Computed values

monoclinic CsAgAsCl₆ (space group C2), +1% uniaxial deformation along [001], cell otherwise fixed
functional: r2SCAN+SOC
remark: doubtful: the average over energy may be far from the value at the Fermi level itself, and can even change the other way
mean density of states in a window of roughly ±0.2 eV centred on EF: 0.582 states/eV per atom

Nb (space group Im-3m)
functional: hybrid DFT (HSE06)
mean density of states in a window of roughly ±0.2 eV centred on EF: 1.200 states/eV per atom
avg. Fermi velocity vF: 7.000 10⁵ m/s

MgZn5O6 (space group P-3m1)
functional: hybrid DFT (HSE06)
calculated direct gap Eg,dir: 3.118 eV

YBiO4 (space group C2/c)
functional: WC
calculated energy gap: 0.83 eV

ZrSHCl (space group R3m), +1.2% uniaxial strain along [1-100]
functional: HSE06+D3(BJ)
average volume per atom: 16.2 Å³/atom

Nb2PtNi (space group P4/mmm)
functional: DFT-PBEsol
elastic modulus C33: 389.4 GPa
elastic modulus C44: 140.5 GPa
free-carrier plasma energy averaged over all directions: 6.460 eV
ωp (basal plane): 6.447 eV
Drude plasma energy ħω_p along the c axis: 6.485 eV
directionally averaged resistivity–mean free path product: 7.460 10⁻¹⁶ Ω m²

monoclinic HgBiOTe (space group C2)
functional: DFT-PBEsol
lowest zone-center optical phonon frequency (negative if imaginary): 10.34 cm-1

3C-SiC (space group F4̄3m), biaxially strained by +1.5% in the (111) plane
functional: GAM
calculated direct gap Eg,dir: 5.028 eV
experiment: unstrained SiC (3C, F-43m): smallest direct gap 5.8 eV (X5v-X1c critical point transition, assigned with band calculation, reflectivity)